Calculated properties

Experimentally, LiNbO3 (R3c) has an optical gap of 3.78 eV. LDA (VWN) predicts that ferroelectric LiNbO3 has a calculated band gap E_g of 3.5 eV.